Calculated properties

When KF3 (R-3m) is calculated with r2SCAN+rVV10, the modulus of rigidity is 16 GPa and the modulus of elasticity in tension is 41 GPa. We ran r2SCAN meta-GGA on hexagonal As2Ca2CuPd (P-6m2, #187) and found that its modulus of rigidity is 38 GPa and its modulus of elasticity in tension is 96 GPa. We ran r2SCAN meta-GGA on cubic EuOs2 (Fd-3m, #227) and found that its modulus of rigidity is 50 GPa and its modulus of elasticity in tension is 138 GPa. We ran r2SCAN meta-GGA on ZrVGe (I4/mmm) and found that its modulus of rigidity is 84 GPa and its modulus of elasticity in tension is 215 GPa.